DFT results

At the r²SCAN+rVV10 with HSE06 band edges level, Zr5Al3C(10-10) [P6_3/mcm] deposited on TiO2(100) [P4_2/mnm] (remark: this method failed a lab check: a barrier's change between two metals on one substrate) shows an electron barrier of 0.47 eV and a hole barrier of 2.91 eV.